1. YRh4Si6 (space group I-42m): HSE12s calculated band gap 0.00 eV
2. CaGe4O9 (space group C2): GW (G0W0@r2SCAN) calculated band gap 5.79 eV
3. ReFeRhGe (space group F-43m): mBEEF calculated band gap 0.00 eV
4. Cu3ZnAl2 (space group Imma), -1.2% biaxial strain in the (001) plane: WC calculated band gap 0.00 eV
5. Sc2InN (space group R-3m): DFT (LDA) calculated band gap 0.00 eV
6. L12 Fe3Ga (space group Pm-3m), -0.75% uniaxial strain parallel to [111]: WC calculated band gap 0.00 eV
7. C7H8S (space group P2_1): DD-r2SCANH calculated band gap 6.62 eV
8. PdSn4 (space group Ccce), +1% biaxial strain in the (001) plane: DFT (LDA) calculated band gap 0.00 eV
9. ZnNiO2 (space group R3m), parallel spin alignment: BEEF-vdW calculated band gap 0.00 eV
10. silver tetrachloroaurate (space group C2/m), +4.5% uniaxial strain parallel to [001]: GW (G0W0@PBE) calculated band gap 2.60 eV
11. strontium yttrium ruthenate (space group P4/mmm): DFT (r2SCAN) calculated band gap 0.00 eV
12. Ca3HfMn2O9 (space group P-3m1): hybrid DFT (HSE06) calculated band gap 3.42 eV
13. CaPb2Te3 (space group I4/mmm): DFT (PBEsol) calculated band gap 1.04 eV
14. stannite Cu2CdSnTe4, (110) biaxial strain, ε = +2.4%: hybrid DFT (HSE06) calculated band gap 0.41 eV
15. YGaF6 (space group Fm-3m): LAK calculated band gap 7.16 eV
16. SrIrNi (space group Imma), +1.6% uniaxial strain parallel to [100]: hybrid DFT (HSE06) calculated band gap 0.00 eV